{"compound": "MoZn3", "space_group": "Pm-3m", "method": "r²SCAN, from the Fermi surface", "mean plasma frequency [eV]": 4.02}
{"compound": "ZrNbBe2", "space_group": "Amm2", "method": "r²SCAN, from the Fermi surface", "mean plasma frequency [eV]": 3.48}
{"compound": "Ta2GaC MAX phase", "method": "r²SCAN, from the Fermi surface", "mean plasma frequency [eV]": 4.98}
{"compound": "lead tantalum sulfide (PbTa3S6)", "space_group": "P63/mcm, no. 193", "method": "r²SCAN+rVV10, from the Fermi surface", "mean plasma frequency [eV]": 2.31}